Simulation summary

Task: estimate the r²SCAN+rVV10 result for TlAgCu2Br4 [I222].
Answer: m*_DOS (electrons) 0.74 m_e, Nc at 300 K 1.6e+19 cm⁻³, energy distance from the lowest conduction band to the next 1.04 eV, hole effective mass mp* 1.3 m_e, hole density-of-states effective mass 1.4 m_e and valence band effective density of states Nv at 300 K 4.4e+19 cm⁻³

Q: What does DFT (r2SCAN) give for BaIO6Pd [C2]?
A: The m*_DOS (electrons) is 5.3 m_e, the Nc at 300 K is 3e+20 cm⁻³, the energy separation to the next conduction band of the same spin is 0.20 eV, the hole effective mass mp* is 18 m_e, the hole density-of-states effective mass is 14 m_e and the valence band effective density of states Nv at 300 K is 1.3e+21 cm⁻³.

Task: estimate the r²SCAN+rVV10 result for AuNbRb2S4 [Fddd].
Answer: m*_DOS (electrons) 1.6 m_e, Nc at 300 K 5e+19 cm⁻³, energy distance from the lowest conduction band to the next 0.06 eV, hole effective mass mp* 1.3 m_e, hole density-of-states effective mass 2.1 m_e and valence band effective density of states Nv at 300 K 7.7e+19 cm⁻³

Task: estimate the DFT (r2SCAN) result for CuS7SiTb3 [P6_3].
Answer: m*_DOS (electrons) 1.2 m_e, Nc at 300 K 3.4e+19 cm⁻³, energy distance from the lowest conduction band to the next 0.54 eV, hole effective mass mp* 1.5 m_e, hole density-of-states effective mass 2.4 m_e and valence band effective density of states Nv at 300 K 9.5e+19 cm⁻³

Q: What does r²SCAN+rVV10 give for S4SnSr3 [Pmmm]?
A: The m*_DOS (electrons) is 1.3 m_e, the Nc at 300 K is 3.7e+19 cm⁻³, the energy distance from the lowest conduction band to the next is 0.78 eV, the hole effective mass mp* is 0.36 m_e, the hole density-of-states effective mass is 0.51 m_e and the valence band effective density of states Nv at 300 K is 9.2e+18 cm⁻³.

Q: What does DFT (r2SCAN) give for Cs2KPdF6 [I4/mmm]?
A: The m*_DOS (electrons) is 16 m_e, the Nc at 300 K is 1.6e+21 cm⁻³, the energy separation to the next conduction band of the same spin is 0.48 eV, the hole density-of-states effective mass is 23 m_e, the valence band effective density of states Nv at 300 K is 2.8e+21 cm⁻³ and the spacing between the uppermost valence band and the next one of like spin is 1.12 eV.

Task: estimate the DFT (r2SCAN) result for AmF8Fr3 [I4/mmm].
Answer: m*_DOS (electrons) 16 m_e, Nc at 300 K 1.6e+21 cm⁻³, energy separation to the next conduction band of the same spin 0.00 eV, ΔE from CBM to opposite-spin CBM 1.42 eV, hole effective mass mp* 12 m_e and hole density-of-states effective mass 8.3 m_e

Task: estimate the DFT (r2SCAN) result for Bi2CmO4Cl [P4/mmm].
Answer: m*_DOS (electrons) 0.31 m_e, Nc at 300 K 4.3e+18 cm⁻³, energy separation to the next conduction band of the same spin 2.25 eV, hole effective mass mp* 2.1 m_e, hole density-of-states effective mass 3.3 m_e and valence band effective density of states Nv at 300 K 1.5e+20 cm⁻³

Task: estimate the r²SCAN+rVV10 result for ordered K0.5Na0.5CaCl3 [R3].
Answer: m*_DOS (electrons) 0.46 m_e, Nc at 300 K 7.7e+18 cm⁻³, energy distance from the lowest conduction band to the next 0.60 eV, hole effective mass mp* 7.6 m_e, hole density-of-states effective mass 12 m_e and valence band effective density of states Nv at 300 K 9.9e+20 cm⁻³

Q: What does r²SCAN+U+rVV10 give for Cl6NiPbRb2 [Fm-3m]?
A: The m*_DOS (electrons) is 9.4 m_e, the Nc at 300 K is 7.2e+20 cm⁻³, the energy separation to the next conduction band of the same spin is 0.00 eV, the hole effective mass mp* is 0.84 m_e, the hole density-of-states effective mass is 1.7 m_e and the valence band effective density of states Nv at 300 K is 5.5e+19 cm⁻³.

Q: What does r²SCAN+rVV10 give for C13H13CuN3O3 [P21]?
A: The m*_DOS (electrons) is 2.6 m_e, the Nc at 300 K is 1e+20 cm⁻³, the energy separation to the next conduction band of the same spin is 0.16 eV, the ΔE from CBM to opposite-spin CBM is 1.27 eV, the hole effective mass mp* is 3.2 m_e and the hole density-of-states effective mass is 2.4 m_e.

Q: What does DFT (r2SCAN) give for AgCuF3 [C2/m]?
A: The m*_DOS (electrons) is 16 m_e, the Nc at 300 K is 1.6e+21 cm⁻³, the energy separation to the next conduction band of the same spin is 0.00 eV, the hole effective mass mp* is 3.5 m_e, the hole density-of-states effective mass is 7.1 m_e and the valence band effective density of states Nv at 300 K is 4.7e+20 cm⁻³.

Q: What does r²SCAN+U give for Ca2MgMn2O8·2H2O [P-1]?
A: The m*_DOS (electrons) is 3.9 m_e, the Nc at 300 K is 1.9e+20 cm⁻³, the energy separation to the next conduction band of the same spin is 0.13 eV, the hole effective mass mp* is 17 m_e, the hole density-of-states effective mass is 14 m_e and the valence band effective density of states Nv at 300 K is 1.3e+21 cm⁻³.

Q: What does DFT (r2SCAN) give for F5KRe [C2/c]?
A: The m*_DOS (electrons) is 8.8 m_e, the Nc at 300 K is 6.6e+20 cm⁻³, the energy separation to the next conduction band of the same spin is 0.32 eV, the hole effective mass mp* is 48 m_e, the hole density-of-states effective mass is 21 m_e and the valence band effective density of states Nv at 300 K is 2.4e+21 cm⁻³.

Task: estimate the r²SCAN+rVV10 result for AgF8GeH2 [P-1].
Answer: m*_DOS (electrons) 12 m_e, Nc at 300 K 1.1e+21 cm⁻³, energy separation to the next conduction band of the same spin 4.10 eV, hole effective mass mp* 12 m_e, hole density-of-states effective mass 9.5 m_e and valence band effective density of states Nv at 300 K 7.3e+20 cm⁻³

Task: estimate the DFT (r2SCAN) result for Ba2(BO3)Cl [P-3m1].
Answer: m*_DOS (electrons) 0.61 m_e, Nc at 300 K 1.2e+19 cm⁻³, energy distance from the lowest conduction band to the next 1.16 eV, hole effective mass mp* 1.9 m_e, hole density-of-states effective mass 2.9 m_e and valence band effective density of states Nv at 300 K 1.2e+20 cm⁻³

Task: estimate the DFT (r2SCAN) result for BaGe4LuN7 [P6_3mc].
Answer: m*_DOS (electrons) 0.26 m_e, Nc at 300 K 3.3e+18 cm⁻³, energy distance from the lowest conduction band to the next 0.63 eV, hole effective mass mp* 2.4 m_e, hole density-of-states effective mass 8.0 m_e and valence band effective density of states Nv at 300 K 5.7e+20 cm⁻³

Q: What does r²SCAN+rVV10 give for C8H8Cl2O4S [P-1]?
A: The m*_DOS (electrons) is 8.7 m_e, the Nc at 300 K is 6.4e+20 cm⁻³, the energy distance from the lowest conduction band to the next is 0.02 eV, the hole effective mass mp* is 34 m_e, the hole density-of-states effective mass is 18 m_e and the valence band effective density of states Nv at 300 K is 1.9e+21 cm⁻³.

Q: What does r²SCAN+U+rVV10 give for O1-cobalt dioxide [P-3m1]?
A: The m*_DOS (electrons) is 9.1 m_e, the Nc at 300 K is 6.9e+20 cm⁻³, the energy separation to the next conduction band of the same spin is 0.84 eV, the hole effective mass mp* is 1.6 m_e, the hole density-of-states effective mass is 3.8 m_e and the valence band effective density of states Nv at 300 K is 1.9e+20 cm⁻³.

Q: What does DFT (r2SCAN) give for Al2H9Rb3 [P6_3/mmc]?
A: The m*_DOS (electrons) is 0.87 m_e, the Nc at 300 K is 2e+19 cm⁻³, the energy distance from the lowest conduction band to the next is 0.00 eV, the hole effective mass mp* is 1.9 m_e, the hole density-of-states effective mass is 3.9 m_e and the valence band effective density of states Nv at 300 K is 2e+20 cm⁻³.

Task: estimate the r²SCAN+rVV10 result for rock-salt SrSe [Fm-3m].
Answer: m*_DOS (electrons) 0.97 m_e, Nc at 300 K 2.4e+19 cm⁻³, energy distance from the lowest conduction band to the next 3.24 eV, hole effective mass mp* 0.81 m_e, hole density-of-states effective mass 1.7 m_e and valence band effective density of states Nv at 300 K 5.7e+19 cm⁻³

Task: estimate the r²SCAN+rVV10 result for Br6K2RuTl [P-1].
Answer: m*_DOS (electrons) 2.1 m_e, Nc at 300 K 7.8e+19 cm⁻³, energy separation to the next conduction band of the same spin 0.74 eV, hole effective mass mp* 3.2 m_e, hole density-of-states effective mass 3.1 m_e and valence band effective density of states Nv at 300 K 1.4e+20 cm⁻³

Q: What does DFT (r2SCAN) give for Ir3Si7 [Im-3m]?
A: The m*_DOS (electrons) is 0.50 m_e, the Nc at 300 K is 8.8e+18 cm⁻³, the energy distance from the lowest conduction band to the next is 0.57 eV, the hole effective mass mp* is 0.35 m_e, the hole density-of-states effective mass is 1.8 m_e and the valence band effective density of states Nv at 300 K is 6.1e+19 cm⁻³.

Task: estimate the DFT (r2SCAN) result for Cs2O7PbV2 [R-3m].
Answer: m*_DOS (electrons) 5.6 m_e, Nc at 300 K 3.3e+20 cm⁻³, energy distance from the lowest conduction band to the next 0.09 eV, hole effective mass mp* 12 m_e, hole density-of-states effective mass 15 m_e and valence band effective density of states Nv at 300 K 1.4e+21 cm⁻³